anti-K2NiF4-type Ca₄Bi₂O, oxygen self-interstitial, at the defect's most favorable μ limit by r2SCAN+rVV10 with HSE06 band edges (remark: further charges may be stable) → formation energy with Fermi level at valence band top (charge 0) 2.11 eV, formation energy with Fermi level at valence band top (charge -2) 3.10 eV
La2Pt3Ge (space group Pmm2), (001) surface, ending in Pt over La by r2SCAN meta-GGA → work function 4.11 eV
rhombohedral B₆P (boron subphosphide) (space group R3̄m), oxygen atom occupying a phosphorus lattice site by r2SCAN with HSE06 band edges → transition level above valence band (+1/0) 0.46 eV, transition level below conduction band (+1/0) 2.76 eV, transition level above valence band (0/-1) 2.24 eV, transition level below conduction band (0/-1) 0.98 eV
monoclinic BiS₂ (bismuth disulfide) (space group P2₁), (100) facet, terminated by Bi over S, from the bulk band edges by HSE06 hybrid DFT → electron affinity 3.92 eV
tetragonal Er-Cu-Al compound ErCu₄Al₈ (space group I4/mmm), (110) facet, terminated by 2 Al over 2 Al and 2 Cu by r2SCAN meta-GGA → work function 4.43 eV
orthorhombic zirconium selenide ZrSe₅ (space group Cmcm), neutral selenium-site vacancy, 8f site at (0, 0.44, 0.65), Se-rich conditions by r2SCAN+rVV10 (remark: Another defect let the crystal relax to a form that is 6 meV per atom lower, so the crystal is unstable at 0 K, and these numbers are for the undistorted form) → unrelaxed formation energy 1.79 eV, change of net moment 0.0 μB
cubic Ca₆GeO₈ (space group Fm3̄m), (100) facet, terminated by O over Ca₄O₂, from the bulk band edges by HSE06 hybrid DFT → electron affinity 0.88 eV
ScSbTe3 (space group Pnma), (102) surface, ending in Te over Sc, from the bulk band edges by r2SCAN+rVV10 → electron affinity 4.22 eV
Cs2RbInP2 (space group Ibam), In on Rb's site by r2SCAN+rVV10 with HSE06 band edges → unpaired electrons (charge +2) 0.00, unpaired electrons (charge +1) 1, unpaired electrons (charge 0) 0.00
As2O3 (space group P21), (10-5) surface, ending in O over AsO2, from the bulk band edges by r2SCAN+rVV10 → electron affinity 3.07 eV
monoclinic Rb₂WO₄ (rubidium tungstate) (space group C2/m), (201̄) facet, terminated by Rb over O, from the bulk band edges by r2SCAN meta-GGA → ionization energy 5.00 eV
Ba3CaRu2O9 (space group P63/mmc), (0001) surface, ending in half a plane of Ca over 3 O by r2SCAN meta-GGA → moment within spheres of topmost atoms (Ru) 1.33 μB